First-principles data

formula	space group	case	method	V/N [Å³ per atom]
MgCdSn2O4	P3m1, #156	-	PBE	18.0
Ti2W2AlC3	P3m1, #156	+2% uniaxial deformation along [0001]	PET-OMAD-S (machine-learned potential)	11.8
In2NP	Pmc21	-	PBEsol	19.9
GaBP2	R3m, #160	(0001) plane strained biaxially by -2%	PBE	15.6
BaSrHf2O6	Fm-3m, #225	(111) plane strained biaxially by -0.5%	PBE	14.6
RbLaPb2O6	P4/mmm	-	PBEsol	15.3
PdAu	R-3m, #166	(10-10) plane strained biaxially by +0.75%	PBE	16.7
SnZnS2	P-4m2	-	r²SCAN	25.6
TiSi2O6	C222, #21	under 2 GPa	rigid-ion Morse (force field)	15.3
Ag2InSb	P4/mmm, #123	-	PBE	22.2
W2C	Pbcn, #60	-	PBE	12.6
Gd2AuCd11	Pmc2_1, #26	-	PBE+U	23.4